{"compound": "Hf3S3Se2Te", "space_group": "#156", "system": "antimony incorporated on the tellurium sublattice, substituted fraction x = 1/4", "method": "r2SCAN+D3(BJ)", "electronic density of states near the Fermi level (within about 0.4 eV) [states/eV per atom]": 0.152}
{"compound": "Pt12Pd3Ga", "space_group": "#123", "system": "neutral platinum monovacancy (site 4 of 5), supercell size: 32 atoms", "method": "DFT (PBEsol)", "electronic density of states near the Fermi level (within about 0.4 eV) [states/eV per atom]": 1.198}
{"compound": "Ca4Mg", "space_group": "I4/m", "system": "neutral Mg vacancy, 25-atom cell", "method": "DFT (r2SCAN)", "average displacement of first-nearest-neighbor atoms away from the defect site [Å]": -0.080, "maximum displacement of a host atom from its unrelaxed position [Å]": 0.166}
{"compound": "Ir5CoAl4", "system": "film, in (110) orientation,, ~8 Å thick, outermost Co replaced by Ni", "method": "HISS", "electronic density of states near the Fermi level (within about 0.2 eV) [states/eV per atom]": 0.242}
{"compound": "CrAu6In", "space_group": "#123", "method": "PBEsol+DMFT", "remark": "not the ground state", "highest long-lived on-site d-electron moment in the paramagnetic (PM) phase [μ_B]": 4.509, "max. d-shell μ_inst [μ_B]": 4.568}
{"compound": "BeCN2", "system": "(100) film, about 9 Å thick (on the ordered crystal's own axes), with Si for the outermost C", "method": "DFT (LDA)", "E_vac − E_CBM [eV]": 4.9}
{"compound": "WTaAs3", "space_group": "#12", "system": "(100) surface, film thickness 22.1 Å", "method": "DFT (PBEsol)", "WF [eV]": 5.0}
{"compound": "NbW4S8Se2", "space_group": "#8", "system": "neutral tungsten monovacancy (next to 4 S and 2 Se), supercell size: 30 atoms", "method": "optB88-vdW", "electronic density of states near the Fermi level (within about 0.4 eV) [states/eV per atom]": 0.361}
{"compound": "Ti2VSi2Ge", "space_group": "Cmmm", "system": "(010) surface, 6.4 Å film", "method": "optB88-vdW", "WF [eV]": 3.7}
{"compound": "PtCu", "space_group": "#141", "method": "DFT (r2SCAN)", "electronic density of states near the Fermi level (within about 0.4 eV) [states/eV per atom]": 0.792}
{"compound": "ZrS", "space_group": "P4/nmm", "system": "Sc substituting for Zr, 1 in 16", "method": "OFR2", "electronic density of states near the Fermi level (within about 0.4 eV) [states/eV per atom]": 0.586}
{"compound": "Ca2La2Ru", "space_group": "P4/mmm", "system": "neutral Ca-on-La antisite, 30-atom cell", "method": "WC", "electronic density of states near the Fermi level (within about 0.4 eV) [states/eV per atom]": 0.913}
{"compound": "ZrCoPt2", "system": "film, in (100) orientation,, thickness ≈ 8 Å, indexed as {110} in the underlying tetragonal cell, Ni substituted for the outermost Co", "method": "DFT (r2SCAN)", "magnetization M [Bohr magnetons per atom]": 0.2}
{"compound": "Sr5Si2As", "space_group": "#140", "system": "neutral arsenic self-interstitial, 32 atoms per supercell, pure elements as reference", "method": "DFT (r2SCAN)", "E_f [eV]": -1.1}
{"compound": "TaNbW2Co12", "space_group": "#156", "system": "neutral tungsten monovacancy (site 1 of 2), 48 atoms per supercell, pure elements as reference", "method": "DFT (r2SCAN)", "remark": "doubtful: the cells may be in different spin or electronic states, so their differences needn't come from the stated change", "E_f [eV]": 1.5}
{"compound": "SnSi4C3Ge2", "space_group": "#156", "system": "nitrogen incorporated on the carbon sublattice (next to 1 Si), substituted fraction x = 1/9", "method": "DFT (LDA)", "electronic density of states near the Fermi level (within about 0.4 eV) [states/eV per atom]": 0.205}